First-principles data

According to r²SCAN+U, LiPbCrCl6 in P-31c has a mean electron effective mass of 2.70 electron masses.
At the r²SCAN+U level, Cs2V5O13 in I4mm shows a mean electron effective mass of 2.60 electron masses.
According to r²SCAN+rVV10, TlUSe2Cl in P2_1/m has a mean electron effective mass of 7.80 electron masses.
According to r²SCAN+rVV10, Tc3Se4I in P21/c has a mean electron effective mass of 1.70 electron masses.
According to r²SCAN, EuThF6 in Cmme has a mean electron effective mass of 16.00 electron masses.
At the r²SCAN+rVV10 level, Rb3YU2Se6 in C2/m shows a mean electron effective mass of 0.54 electron masses.
At the r²SCAN+rVV10 level, Cs2CdSnI6 in Fm-3m shows a mean electron effective mass of 0.20 electron masses.
At the r²SCAN+rVV10 level, Cd2SbBr in I-42d shows a mean electron effective mass of 0.11 electron masses.
According to r²SCAN, SrTa2O3(PO4)2 in R-3m has a mean electron effective mass of 0.91 electron masses.
At the r²SCAN+U level, YMnW2O8 in P1 shows a mean electron effective mass of 6.70 electron masses.
At the r²SCAN level, SrGa3Al9O19 in P6_3/mmc shows a mean electron effective mass of 0.48 electron masses.
According to r²SCAN+U, LiMoF6 in C2/m has a mean electron effective mass of 12.00 electron masses.
According to r²SCAN+rVV10, KGdGeS4 in P2_1 has a mean electron effective mass of 2.60 electron masses.
According to r²SCAN+rVV10, Ra2MgAs2 in Ibam has a mean electron effective mass of 0.41 electron masses.
According to r²SCAN+rVV10, K3Sm2HoTe6 in C2/m has a mean electron effective mass of 0.48 electron masses.
At the r²SCAN+rVV10 level, Bi3InS6 in Cmc21 shows a mean electron effective mass of 0.65 electron masses.